PBEsol ΔSCF on r2SCAN geometries predicts that Cl on Se's site next to N on Se's site in 2H-WSe2 (P63/mmc) (2H polytype, at the measured lattice, charge 0, atom: Cl with 3 W at 2.54 to 2.55 Å, 1 N at 2.76 Å and 6 Se at 3.27 to 3.28 Å, part of the defect) (remark: such values missed their lab check, which had only other elements) has a Cl 2p BE shift referenced to the chlorine-on-selenium defect with charge +1 of -1.05 eV.
PBEsol ΔSCF on r2SCAN geometries predicts that the Cl-H pair (Cl$_\text{O}$–H$_\text{i}$) in alpha-alumina (charge 0, atom: Cl with 4 Al at 2.14 to 2.38 Å and 7 O at 2.64 to 2.76 Å, part of the defect) (remark: such values missed their lab check, which had only other elements) has a Cl 2p BE shift referenced to the chlorine-on-oxygen defect with charge +1 of -0.54 eV.
HSE06 ΔSCF on r2SCAN geometries gives Cl on S's site next to a vacancy of S in 2H-WS2 (P63/mmc) (2H polytype, at the measured lattice, charge +1, atom: Cl with 3 W at 2.43 Å, part of the defect) (remark: such values missed their lab check, which had only other elements) a Cl 2p BE shift referenced to the chlorine-on-sulfur defect with charge +1 of 0.01 eV.
r2SCAN ΔSCF gives the Te-Cl pair (Te$_\text{Si}$–Cl$_\text{i}$) in diamond cubic silicon (Fd$\bar{3}$m) (charge +1, atom: Cl with 1 Si at 2.07 Å and 1 Te at 2.73 Å, part of the defect) (remark: such values missed their lab check, which had only other elements; one k-point can split like atoms by about 0.3 eV) a Cl 2p binding energy minus that of interstitial chlorine in charge state +1 of -1.18 eV, a Cl 2p initial-state CLS vs. Cl_i (q = +1) of -1.24 eV and a final-state relaxation contribution to the Cl 2p BE shift (reference: Cl interstitial at charge +1) of 0.06 eV.
HSE06 ΔSCF on r2SCAN geometries predicts that the Cl-H pair (Cl$_\text{O}$–H$_\text{i}$) in monoclinic zirconia (charge 0, on the O site with 3 Zr at 2.05 to 2.16 Å, atom: Cl with 5 Zr at 2.44 to 3.19 Å and 9 O at 2.56 to 3.02 Å, part of the defect) (remark: such values missed their lab check, which had only other elements) has a Cl 2p BE shift referenced to the chlorine-on-oxygen defect with charge +1 of -0.38 eV.
PBEsol ΔSCF on r2SCAN geometries gives the C-Cl pair (C$_\text{O}$–Cl$_\text{O}$) in monoclinic gallium oxide (charge -1, on the O site with 4 Ga at 1.87 to 2.07 Å and the O site with 3 Ga at 1.84 to 1.94 Å, atom: Cl with 3 Ga at 2.20 to 2.50 Å and 2 O at 2.79 Å, part of the defect) (remark: such values missed their lab check, which had only other elements) a Cl 2p BE shift referenced to the chlorine-on-oxygen defect with charge +1 of -1.22 eV.
HSE06 ΔSCF on r2SCAN geometries gives the Cl-H pair (Cl$_\text{S}$–H$_\text{i}$) in 2H-molybdenum disulfide (2H polytype, at the measured lattice, charge 0, atom: Cl with 2 Mo at 2.53 Å and 6 S at 2.85 to 3.26 Å, part of the defect) (remark: such values missed their lab check, which had only other elements) a Cl 2p BE shift referenced to the chlorine-on-sulfur defect with charge +1 of -1.97 eV.
r2SCAN ΔSCF gives Cl on O's site next to a vacancy of O in Cu2O (Pn-3m) (charge +1, atom: Cl with 4 Cu at 2.14 to 2.28 Å, part of the defect) (remark: such values missed their lab check, which had only other elements) a Cl 2p BE shift referenced to the chlorine-on-oxygen defect with charge +1 of -0.36 eV, an initial-state contribution to the Cl 2p core-level shift relative to substitutional Cl on the O site in charge state +1 of -0.31 eV and a core-hole screening contribution to the Cl 2p binding-energy shift with respect to substitutional Cl_O with charge +1 of -0.05 eV.
HSE06 ΔSCF on r2SCAN geometries gives Cl on N's site in wurtzite AlN (P63mc) (charge 0, atom: Cl with 4 Al at 2.12 to 2.36 Å and 3 N at 2.73 Å, part of the defect) (remark: such values missed their lab check, which had only other elements) a Cl 2p BE shift referenced to the chlorine-on-nitrogen defect with charge +2 of -2.63 eV.
PBEsol ΔSCF on r2SCAN geometries predicts that the Cl-H pair (Cl$_\text{C}$–H$_\text{i}$) in 4H-silicon carbide (P6$_3$mc) (4H polytype, charge 0, on the C site with 4 Si at 1.88 to 1.90 Å, atom: Cl with 4 Si at 2.21 to 2.61 Å, part of the defect) (remark: such values missed their lab check, which had only other elements) has a Cl 2p BE shift referenced to the chlorine-on-carbon defect with charge +3 of -1.84 eV.